When Cs2O [Fd-3m] is calculated with DFT (PBE), the net magnetic moment μ is 0.00 μB/atom.

We ran r2SCAN meta-GGA on Na5AuAs2 [R-3m] and found that its net magnetic moment μ is 0.00 μB/atom.